Compound; System; Method; Remark; Electron affinity [eV]
SnInScTe₄; 2D form; HSEsol; doubtful; 4.78
HfSSe; sheet; r2SCAN; doubtful; 5.57
SnGeBi₄Se₈; 2D form, in-plane ε_xx = ε_yy = +1%; r2SCAN+D3(BJ); doubtful; 5.80
LaI₃; 2D form; EV93; -; 3.30
PbFI; 2D form, +2% in-plane uniaxial strain perpendicular to the shortest lattice vector; r2SCAN; -; 4.19
AsTeCl; 2D form; LDA; doubtful; 3.81
InSiTe₃; 2D form, in-plane ε_xx = ε_yy = -1.5%; HSEsol; -; 4.22
NpTeO₅; 2D form; r2SCAN; -; 5.67
Ga₂Te₃; 2D form; PBEsol; -; 4.46
Sb2S3; sheet, -0.8% uniaxial strain along a shortest lattice vector; HSE06@PBE; -; 3.79
CoCrS₂Br₂; 2D form, uniaxial ε = +2% along the shortest lattice translation; HSE06; -; 5.24
PtSeTe; 2D form; r2SCAN; -; 4.91
MgI₂; 2D form; r2SCAN; -; 2.50
SnSe; 2D form, in-plane ε_xx = ε_yy = +6%; PBE0@PBE; -; 3.29
Hf2S3Se; sheet; r2SCAN; -; 5.05
ScSb₃Se₄Te₂; 2D form, +2% in-plane uniaxial strain perpendicular to the shortest lattice vector; HSE06; doubtful; 4.67
HfSn₂Se₆; 2D form; r2SCAN; -; 5.56
ZnCl₂; 2D form, in-plane ε_xx = ε_yy = +0.75%; LDA; -; 3.19
InGa2TeSe2; sheet, +1% uniaxial strain in its plane, at right angles to a shortest lattice vector; SCAN; doubtful; 3.95
ordered SnSe₀.₇₅Te₀.₂₅; 2D form; HSE12s; -; 3.24
B₂NP; 2D form, in the unit cell of B₂NAs; r2SCAN; -; 3.66
ordered ZrS₁.₅Se₀.₅; 2D form; HSEsol; -; 5.16
HfZrTi2Se8; sheet, -0.5% uniaxial strain in its plane, at right angles to a shortest lattice vector; MS2; -; 5.34
CdSn₅O₆; 2D form, in-plane ε_xx = ε_yy = -0.8%; PBEsol; doubtful; 3.32
Sb₂Te₃; 2D form; PBEsol; -; 4.13
SnS₂; 2D form; PBEsol; -; 5.21
CrOCl; sheet, +0.5% uniaxial strain in its plane, at right angles to a shortest lattice vector; LAK; -; 4.90
WMoS₃Se; 2D form, ΔL/L_0 = +2% along the in-plane direction orthogonal to a shortest lattice vector, other dimensions clamped; revTPSS; doubtful; 4.37
Sn2SSe; sheet, +1.5% biaxial strain in its plane; WC; -; 3.47
ZrSnSSe₃; 2D form, -1% in-plane uniaxial strain perpendicular to the shortest lattice vector; r2SCAN; doubtful; 6.08
GeSb2Te4; sheet, -2% uniaxial strain along a shortest lattice vector; HSE06@PBE; doubtful: the k-points may have missed a band edge, or a crossing of bands; 4.44
SnGeS₃; 2D form, in-plane ε_xx = ε_yy = +1%; r2SCAN; -; 3.64